We ran r²SCAN+D3(BJ) on a freestanding sheet of TiSn2TaS8 [P2/m] (3 layers) (remark: doubtful) and found that its electron work function is 5.8 eV.